Computed values

compound & symmetry & system & functional & remark & result \\
\hline
(0 0 1) Zr₄CuSe₄S₄ surface & F-43m & 5.2 Å film & HSE & doubtful & workfunction 3.99 eV \\
Sn₄Ge₂S₃Te₃ & Pm & point defect As_{Te} (next to 6 Sn), 1 in 6 & HSE & doubtful: it includes the strain energy of another functional's geometry & ΔE_sub 0.56 eV \\
ZrRuPdGa & I-4m2 & (100) surface, 8.4 Å film & r²SCAN+D3(BJ)-ATM & - & specific surface energy 2.15 J/m² \\
(1 0 0) Cs₂VOF₅ surface & I4mm & 9.3 Å film & PET-OMAD-S (machine-learned potential) & - & specific surface energy 0.12 J/m² \\
intermetallic Ag₅Au₂ & C2/m & - & GGA-PBEsol & - & lattice parameter c 16.56 angstrom; density ρ 13.24 g/cc; mean distance to the closest neighbouring atom 2.850 angstrom; mean separation ⟨d⟩ between gold and its 12 closest neighbors 2.883 angstrom \\
Al₃In₉P₂Sb₁₀ & Cm & - & GGA-PBEsol & - & excess enthalpy over a mechanical mixture of Pmm2 In₆PSb₅ and Pmm2 Al₆PSb₅ 1.993 meV/atom \\
intermetallic Ti₂ZnSn & I4/mmm & point defect Ta_{Ti}, 1 in 18 & TM & - & DOS within ~0.4 eV of E_F 0.754 states/eV per atom \\
nickel chromium germanide (Ni₂₄CrGe₁₁) & P-62m & - & r²SCAN+rVV10 & - & DOS within ~0.4 eV of E_F 0.600 states/eV per atom; spin polarisation of the electronic states near the Fermi level 6.51 %; largest on-site spin moment 2.962 μ_B \\
silver antimonide (Ag₈Sb) & I4/mmm & (1 0 0) surface plane, 8.7 Å film & HSE & - & DOS within ~0.2 eV of E_F 0.237 states/eV per atom \\
intermetallic Fe₃Co₂Ga₃ & R3m & neutral point defect Co_{Fe} (next to 6 Co, 1 Fe and 7 Ga), 48-atom cell & GGA-PBEsol & - & mean radial shift ⟨Δr⟩ of the defect's first neighbours (negative if inward) 0.001 angstrom; maximum host-atom displacement 0.028 angstrom \\
Co2CuSn4 & R-3m & (10-11) surface, 7.0 Å film & HSE & doubtful: it includes the strain energy of another functional's geometry & specific surface energy 1.03 J/m² \\
Al2Ga3Sb3Se3 & Pmm2 & - & HSE12s & - & theoretical energy gap 0.88 eV \\
intermetallic ZrRh₅Al₄ & P4/mmm & - & GGA-PBEsol & - & elastic stiffness c33 345.6 GPa; elastic stiffness c44 99.25 GPa; VRH Poisson's ratio 0.289; polycrystalline longitudinal sound velocity 6.313 km s⁻¹; v_t (polycrystal) 3.439 km s⁻¹; Debye temperature from elastic wave velocities 474.9 K \\
vanadium aluminum oxide (VAl₄O₇) & Cmcm & neutral point defect Va_{Al} (site 2 of 2), 48-atom cell, from the pure elements & r²SCAN & - & formation enthalpy 4.50 eV \\
intermetallic CrRu₂ & Pnma & - & GGA-PBEsol & - & lattice constant a 5.144 angstrom; unit cell dimension b 4.007 angstrom; lattice parameter c 7.465 angstrom; density ρ 10.97 g/cc; mean distance to the closest neighbouring atom 2.463 angstrom; shortest nearest-neighbor distance 2.436 angstrom \\
intermetallic La₂Ru₂Al & Immm & neutral point defect v_{Ru}, 35-atom cell & r²SCAN & - & DOS within ~0.4 eV of E_F 0.680 states/eV per atom \\
(0 0 1) intermetallic Co₂Pd₃Ni₄ surface & C2/m & 11.0 Å film & r²SCAN & - & DOS within ~0.2 eV of E_F 1.003 states/eV per atom; spin polarisation of the electronic states near the Fermi level -75.54 %; largest on-site spin moment 2.246 μ_B \\
(0 1 0) SrAuSbSe₃ surface & P2₁/m & 6.0 Å film & GGA-PBEsol & - & conduction band minimum below the vacuum level 3.86 eV \\
CsCl-type ruthenium monosilicide & Pm-3m & point defect Cu_{Si}, 1 in 16 & PET-OMat-S (machine-learned potential) & - & ΔE_sub 0.82 eV \\
stannite Cu2CdSiTe4 & I-42m & - & HSE & - & theoretical smallest valence-to-conduction band gap at the same k-point 1.325 eV \\
(1 0 0) intermetallic MnIr₂Ni₆ surface & P-1 & 8.6 Å film & r²SCAN & not the ground state & workfunction 4.76 eV \\
scandium oxide (Sc₆O₅) & C2/m & - & MACE-MPA-0 (machine-learned potential) & - & isotropic shear modulus μ (Hill approximation) 90.86 GPa; isotropic Young's modulus in the Voigt–Reuss–Hill (VRH) scheme 231.2 GPa; VRH Poisson's ratio 0.272; polycrystalline longitudinal sound velocity 8.302 km s⁻¹; v_t (polycrystal) 4.644 km s⁻¹; Debye temperature from elastic wave velocities 662.6 K \\
intermetallic Ta₂Zn₃Al₃ & Pmmm & point defect Ag_{Zn} (next to 4 Al, 4 Ta and 4 Zn), 1 in 12 & HISS & - & DOS within ~0.4 eV of E_F 0.213 states/eV per atom \\
intermetallic Y₆CoSn₂ & P31m & neutral point defect v_{Sn}, 27-atom cell, from the pure elements & GGA-PBEsol & - & formation enthalpy 3.14 eV \\